B2GP-PLYP-D3(BJ)//ωB97X-D3(BJ) gives the gas-phase ion-pair formation e⁻ + Ir(acac)(CO) → Ir(acac)⁻ + CO⁺ + e⁻ (acac: acetylacetonato) (remark: not checked against measurements; a ground state's spin is unsure) a thermochemical onset at 0 K of 16.65 eV. r2SCAN-D4//ωB97X-D3(BJ) gives the gas-phase dissociative ionization e⁻ + Si(iPr)Cl2 → SiCl2⁺ + iPr + 2 e⁻ (remark: not checked against measurements) a thermochemical onset at 0 K of 11.12 eV. rev-vdW-DF2 gives solid Cu2(C10H21N2)2 (C10H21N2 has SMILES CCC(C)N=C(C)[N-]C(C)CC) (molecular crystal in C2/c with Z = 2 in the primitive cell, ordered approximant of a disordered structure) (remark: this method missed its lab check on differences between like compounds; melting and decomposition are ignored; this method overstates metal-organics' vapor pressures, on average over tenfold; the crystal's structure is less sure, from a coarse mesh; a very soft mode may overstate the entropy and pressure; this functional's sublimation energies depend on the pseudopotentials) a log10 of the vapor pressure in Pa at 25 °C of -5.8, a log10 of the vapor pressure in Pa at 125 °C of 0.2, a log10 of the vapor pressure in Pa at 175 °C of 2.1, a log10 of the vapor pressure in Pa at 225 °C of 3.7 and a sublimation point at 1 Torr of 448 K. harmonic transition-state theory on rev-vdW-DF2 gives the reaction Al(dmap)I* → Al(dmap)* + I* on Al/Ni-terminated NiAl(110) (dmap: 1-dimethylamino-2-propoxide) (remark: this method missed its lab check on barriers) a log10 k_f(200 °C) in s⁻¹ of 9.0, a log10 k_f(300 °C) in s⁻¹ of 9.7, a log10 k_f(400 °C) in s⁻¹ of 10.2 and a log10(k_rev/s⁻¹) at 300 °C, per site at unit coverages of 11.2. r2SCAN+rVV10//rev-vdW-DF2 gives CH2N adsorbed on the (131) surface of C54-phase TiSi2 with mixed Si/Ti termination (lattice parameters a < b < c) (remark: the same calculation in rev-vdW-DF2 missed its lab check) a reaction energy to form it from the gases CH4, NH3 and H2 of 0.30 eV. r2SCAN+rVV10 predicts that CF2 on α-cristobalite SiO2(101) with 2.4 trimethylsiloxy and 2.4 OH groups per nm² (intact molecule, surface coverage 0.61 nm^-2) (remark: one of several forms of this termination; at best metastable, as a reacted form is lower in r2SCAN+rVV10) has an adsorbate charge state from Bader charge analysis (net charge, electron gain negative) of 0.02 e and an adsorption-induced vacuum level shift of -0.10 eV. HSE06//r2SCAN+rVV10 predicts that the reaction O(surface) + F2(g) → 2 F(surface) + 1/2 O2(g) on initially bare amorphous HfO2, after replacing 2.5 O per nm² by 2 F each (1.20 nm² cell) (remark: not checked against measurements; a rebuilt layer, which a real surface needn't reach; one patch of a glass that a learned potential made) has a mean differential reaction energy over the range from zero to this coverage of -5.46 eV. TASK on r2SCAN geometries gives SnO2 (tetragonal, P42/mnm) with 6.25% As occupancy of the Sn site (1.7×10²¹ cm⁻³) (periodic charge-neutral doping, pristine r2SCAN lattice constants, SOC not included) (remark: not checked against measurements) a doping-induced shift of the lowest level of the split conduction band edge of -0.585 eV, a spectral weight of the lowest level of the split conduction band edge of 83 %, a change in energy on doping of the second-lowest level arising from the conduction band edge splitting of 1.862 eV and a spectral weight of the first excited sublevel of the split conduction band minimum (CBM) of 14 %. r2SCAN+rVV10//rev-vdW-DF2 predicts that the reaction MoO2(acac)2* → MoO2(CH3C(O)CC(CH3)O)(acac)* + H* on Mo(110) precovered with 9.1 H per nm² (1.75 nm² cell, acac: acetylacetonate) (remark: the same calculation in rev-vdW-DF2 missed its lab check on clean surfaces' barriers) has an activation barrier relative to the adsorbed reactant of 0.59 eV, an E_a,app (from the gas-phase reactant) of -5.65 eV and a transition-state destabilisation relative to the clean surface, both energies referenced to the gas (positive = less stable) of 0.34 eV. harmonic transition-state theory on r2SCAN+rVV10//rev-vdW-DF2 gives Mo(NH3)F2* → MoF2* + NH3* on the Mo/N-terminated β-Mo2N(001) surface (remark: the same calculation in rev-vdW-DF2 missed its lab check on barriers) a log10 k_f(200 °C) in s⁻¹ of 5.0, a log10 k_f(300 °C) in s⁻¹ of 6.3 and a log10 k_f(400 °C) in s⁻¹ of 7.3. RPBE//r2SCAN+rVV10 predicts that the ligand transfer F* + SiCl4 → Cl* + SiFCl3, which hands Cl to a top La atom (originally bonded to 9 F; already with 2 Cl in place of as many F) on LaF3(0001) slab (lateral cell area of 1.33 nm²) (remark: not checked against measurements; other bonds change too) has an E_rxn, isolated reactants to isolated products of -0.30 eV, a ΔE from separated reactants to adsorbed products, prior to desorption of -0.04 eV and a desorption energy of the gaseous reaction product of -0.26 eV. B2GP-PLYP-D3(BJ)//ωB97X-D3(BJ) predicts that the appearance of H⁺ from gaseous Mo(O)H under electron impact (co-products: MoO + 2 e⁻) (remark: not checked against measurements) has a thermochemical onset at 0 K of 16.51 eV. PBEsol ΔSCF on r2SCAN+rVV10 geometries predicts that a C atom (bonded to 3 H and N; one of 2 alike) of intact adsorbed SiMe3(NMe2) on hydroxylated (001) surface of anatase TiO2 with 4.7 terminal OH groups per nm² (θ = 0.78 nm⁻²) (remark: its lab check passed, but had no case like this; the real surface's full reconstruction is left out; at best metastable, as a reacted form is lower) has an E_B(C 1s) (adsorbate-free surface E_vac = 0, calibrated to one experimental line) of 290.49 eV. detailed balance with unit sticking on optB88-vdW//rev-vdW-DF2 gives the Si(CH3)3(OC(CF3)(CHC(CF3)(O))) adsorbate on the (111) surface of iridium (remark: the same calculation in rev-vdW-DF2 missed its lab check on binding energies) a desorption rate constant at 200 °C, log10(k/s⁻¹) of -1.9, a desorption rate constant at 300 °C, log10(k/s⁻¹) of 2.1 and a desorption rate constant at 400 °C, log10(k/s⁻¹) of 4.9. B2GP-PLYP-D3(BJ)//ωB97X-D3(BJ) predicts that the gas-phase dissociative ionization e⁻ + InMe2(dmp) → InMe2 + dmp⁺ (rearranged) + 2 e⁻ (dmp: 3-dimethylaminopropyl) (remark: not checked against measurements) has a thermochemical onset at 0 K of 8.19 eV. rev-vdW-DF2 predicts that the reaction Ru(EtCp)(dmpd)* → Ru(EtCp)* + dmpd* on Ru(0001) precovered with 0.6 (EtCp) per nm² (1.59 nm² cell, dmpd: 2,4-dimethylpentadienyl) (remark: this method missed its lab check on clean surfaces' barriers; only an estimate, as no saddle converged; the clean surface's value is doubtful) has a transition-state destabilisation relative to the clean surface, both energies referenced to the gas (positive = less stable) of 0.33 eV.